DFT results

With r2SCAN, we obtain for SrZn2InAl (I4mm) a mean Bader atomic volume of strontium of 20.1 Å3, a mean Bader atomic volume of zinc of 22.3 Å3, a mean Bader atomic volume of indium of 30.1 Å3 and a mean Bader atomic volume of aluminum of 17.9 Å3.